Q: What does PBEsol ΔSCF on r2SCAN+rVV10 geometries give for a C atom (in C5H5O3Ru; bonded to H, 2 C and Ru; one of 3 alike) of the adsorbed product of the step O-Ru(C5H5)* + O3 → O-Ru(C5H5O3)* (earlier: RuCp2 binds at O-H and loses Cp as CpH) on α-cristobalite SiO2(101) surface with 4.9 single silanol groups per nm² (coverage 0.61 per nm²) (remark: not checked against measurements; the product may have lower forms)?
A: The core-level C 1s binding-energy shift (relative to C bonded to H, 2 C and Ru in gaseous RuCp2) is 0.09 eV.

Task: estimate the r2SCAN ΔSCF on r2SCAN+rVV10 geometries result for a C atom (bonded to 3 F and C; one of 2 alike) of intact adsorbed hexafluoroacetylacetone (enol) on amorphous HfO2 with 6.7 F per nm² (coverage 0.84 per nm²) (remark: not checked against measurements; one small patch, and a learned potential made the glass; the surface is metastable, as it has a lower form; a bond of the surface opens).
Answer: C 1s binding energy shift referenced to gas-phase 1,1,1,5,5,5-hexafluoro-2,4-pentanedione (C bonded to 3 F and C), mean over 2 such atoms -1.37 eV, initial-state part of the C 1s shift (relative to C bonded to 3 F and C in gaseous Hhfac, a mean over 2 such atoms) -0.08 eV and final-state (screening) part of the C 1s shift (relative to C bonded to 3 F and C in gaseous Hhfac, a mean over 2 such atoms) -1.29 eV

Task: estimate the r2SCAN ΔSCF on HSE06 geometries result for a C atom (bonded to 4 Si at 1.91 to 1.94 Å; 3.1 Å from the defect's centre; 0.5 Å into the 4H-SiC from the interface at the C face (000-1) of 4H-SiC) at a C dangling bond (backed by three Si) with N in place of the C (charge 0; 0.9 Å into the 4H-SiC from the interface at the C face (000-1) of 4H-SiC) in a stack of SiO2 on the {0001} faces of 4H-SiC (remark: atoms' shifts narrowly missed their lab check; one small model of the interface).
Answer: C 1s binding energy shift with respect to the same atom without the defect 0.10 eV